{"compound": "In2Ga2AsP2Sb", "space_group": "P2", "system": "at p = 0.5 GPa", "method": "r²SCAN", "volume [Å³/atom]": 25.5}
{"compound": "TeSe3", "space_group": "R-3c", "method": "HSE06", "volume [Å³/atom]": 24.2}
{"compound": "ScPtAg", "space_group": "I4mm", "method": "SCAN", "volume [Å³/atom]": 17.4}
{"compound": "Cd2Zn3S5", "space_group": "R3m", "method": "Stillinger-Weber (force field)", "volume [Å³/atom]": 21.7}